{"formula": "monoclinic niobium(IV) oxide", "sg": "C2/m, monoclinic", "xc": "DFT (r2SCAN)", "ε2^inter(3 eV)": 3.3, "ε2^inter(5 eV)": 2.9}
{"formula": "Ca5Mg4", "sg": "C2/m", "xc": "DFT (r2SCAN)", "ε2^inter(3 eV)": 3.4, "ε2^inter(5 eV)": 2.8}
{"formula": "orthorhombic RhTe₅", "sg": "Cmmm, orthorhombic", "xc": "r2SCAN+rVV10", "ε2^inter(0.5 eV)": 31, "ε2^inter(0.75 eV)": 71, "ε2^inter(1 eV)": 49, "ε2^inter(1.25 eV)": 51, "ε2^inter(1.5 eV)": 31, "ε2^inter(2 eV)": 20}
{"formula": "tetragonal Ta₅Ge₃", "sg": "I4/mcm, tetragonal", "xc": "DFT (r2SCAN)", "ε2^inter(0.5 eV)": 68, "ε2^inter(0.75 eV)": 44, "ε2^inter(1 eV)": 31, "ε2^inter(1.25 eV)": 31, "ε2^inter(1.5 eV)": 24, "ε2^inter(2 eV)": 18}
{"formula": "Sr2Al2Ge2P", "sg": "C2/m", "xc": "DFT (r2SCAN)", "ε2^inter(0.5 eV)": 5.3, "ε2^inter(0.75 eV)": 5.5, "ε2^inter(1 eV)": 7.3, "ε2^inter(1.25 eV)": 9.1, "ε2^inter(1.5 eV)": 13, "ε2^inter(2 eV)": 9.7}
{"formula": "Ti2NbRh5", "sg": "Pbam", "xc": "DFT (r2SCAN)", "ε2^inter(0.5 eV)": 86, "ε2^inter(0.75 eV)": 51, "ε2^inter(1 eV)": 41, "ε2^inter(1.25 eV)": 38, "ε2^inter(1.5 eV)": 35, "ε2^inter(2 eV)": 30}
{"formula": "Sc4Ru2CuZn", "sg": "R-3m", "xc": "DFT (r2SCAN)", "ε2^inter(3 eV)": 11, "ε2^inter(5 eV)": 8.4}
{"formula": "ZrPt9Al2", "sg": "P4/mmm", "xc": "DFT (r2SCAN)", "ε2^inter(0.5 eV)": 26, "ε2^inter(0.75 eV)": 31, "ε2^inter(1 eV)": 29, "ε2^inter(1.25 eV)": 28, "ε2^inter(1.5 eV)": 25, "ε2^inter(2 eV)": 33}
{"formula": "orthorhombic In₆LaSr", "sg": "Pmm2, orthorhombic", "xc": "DFT (r2SCAN)", "ε2^inter(3 eV)": 15, "ε2^inter(5 eV)": 3.8}
{"formula": "Ni5IrZn4", "sg": "P4/mmm", "xc": "DFT (r2SCAN)", "ε2^inter(3 eV)": 9.4, "ε2^inter(5 eV)": 7.3}
{"formula": "cubic CdYb", "sg": "Pm-3m, cubic", "xc": "DFT (r2SCAN)", "ε2^inter(3 eV)": 11, "ε2^inter(5 eV)": 3.8}
{"formula": "Co2Al5", "sg": "P63/mmc", "xc": "DFT (r2SCAN)", "ε2^inter(0.5 eV)": 30, "ε2^inter(0.75 eV)": 50, "ε2^inter(1 eV)": 42, "ε2^inter(1.25 eV)": 23, "ε2^inter(1.5 eV)": 23, "ε2^inter(2 eV)": 24}